free-standing (110)-cut membrane of rutile-structured SnO2 (P42/mnm) comprising 6 cationic layers, 2×1 surface cell, unpassivated surfaces, 2 In_Sn and 1 V_O per 43 Å² supercell, dopants in the first (outermost) cation layer by LDA on r2SCAN+rVV10 geometries (remark: not checked against measurements) → solution energy (taking up bixbyite In2O3 and giving off rutile SnO2) 0.056 eV per In, ΔE_vac(doped) − ΔE_vac(undoped) with ΔE_vac taken as dopant-side face minus far face -0.73 eV
freestanding GaN thin film with (0001) orientation and 7 cation layers derived from the wurtzite structure (P63mc), 2×2 surface cell, positive face with 3 OH⁻ added, negative face with 3 H⁺ added, 1 In replacing Ga per 35 Å² cell, located in the negative face's outermost cation layer by PBEsol on r2SCAN+rVV10 geometries (remark: not checked against measurements) → solution energy (taking up wurtzite InN and giving off wurtzite GaN) 0.485 eV per In
free-standing (001) slab of monoclinic (P21/c) Hf0.5Zr0.5O2 with 6 cation layers, planes alternating Hf and Zr, 2×1 in-plane supercell, unpassivated, 2 In substituting Hf plus 1 O vacancy per 53 Å² surface cell, dopants mid-film by r2SCAN+rVV10 (remark: not checked against measurements) → In solution energy with bixbyite In2O3 as the In source and monoclinic HfO2 as the sink 0.833 eV per In